formula  theory  remark  adatom binding energy relative to the free atom (negative = bound) [eV]
a single Ru adatom on Cu(100) with In in a quarter of its top layer  r2SCAN+rVV10  this method missed its lab check on metal adatoms; the adatom is metastable, as it's lower once it enters or rearranges the surface; the added element's arrangement is assumed  -3.819